Simulation summary

Q: What does r²SCAN give for the (10-10) Nb6FeAs2 surface (P-62m) (6.1 Å thick film)?
A: The ⟨dNN⟩ is 2.586 Å, the z_max − z_min of the slab's atomic positions is 4.257 Å and the shortest interatomic contact is 2.400 Å.

Q: What does HSE06 give for a thin (110)-oriented layer of CrZn4 (thickness ≈ 13 Å, indexed as {210} in the underlying cubic cell, Ag substituted for the outermost Zn) (remark: doubtful: the result may have an error that comes from the set-up or the analysis)?
A: The maximum atom-resolved spin moment is 3.979 Bohr magnetons.

Task: estimate the PBEsol result for Mg2Rh3In (P4/mmm).
Answer: electronic DOS in a window of about ±0.2 eV centered on the Fermi energy 0.452 states/eV per atom, G_VRH 71.26 GPa, VRH Young's modulus 183.1 GPa, C11 208.4 GPa, C12 108.9 GPa and C13 106.2 GPa

Task: estimate the PBEsol result for a thin (0001)-oriented layer of AcAt3 (approximately 12 Å thick, with Br on the outermost At sites).
Answer: electron affinity 3.05 eV

Q: What does r²SCAN give for Cs5CuO2Te (P4/mmm)?
A: The a-axis lattice constant is 5.972 Å and the lattice constant c is 9.538 Å.

Q: What does WC give for the (100) surface of VMo4 (C2/m) (12.6 Å film)?
A: The electronic DOS in a window of about ±0.2 eV centered on the Fermi energy is 0.727 states/eV per atom.

Task: estimate the HSE12s result for a neutral vacant sulfur site (next to 2 Sn and 1 W) in a sheet of TaW2SnS8 (cell size N_atoms = 36).
Answer: electronic DOS in a window of about ±0.4 eV centered on the Fermi energy 0.121 states/eV per atom

Task: estimate the AM05 result for a neutral germanium-on-carbon antisite (site 2 of 4) in ordered Si0.25Ge0.75C (Cm) (relative to the pure elements, supercell of 32 atoms) (remark: doubtful: it includes the strain energy of another functional's geometry).
Answer: formation energy 3.63 eV

Task: estimate the PBEsol result for a neutral vacant nickel site (next to 2 Pt and 6 Sn) in Pt2Ni3Sn4 (P3m1) (cell size N_atoms = 36).
Answer: electronic DOS in a window of about ±0.4 eV centered on the Fermi energy 0.455 states/eV per atom

Task: estimate the LDA result for the (11-20) CaO surface (P6_3/mmc) (9.9 Å thick film) (remark: doubtful: it includes the strain energy of another functional's geometry).
Answer: γ_surf 0.95 J/m²
When CaO (Fm-3m) is measured, the mean surface energy is 1.31 J/m² (298 K, surface enthalpy).

Q: What does r2SCAN+rVV10 give for A15 Ta3Sn?
A: The electronic DOS in a window of about ±0.4 eV centered on the Fermi energy is 0.940 states/eV per atom.

Q: What does HISS give for the (101) surface of Hf4ZrCo5 (P4/mmm) (9.2 Å film) (remark: doubtful: it includes the strain energy of another functional's geometry)?
A: The γ_surf is 2.77 J/m².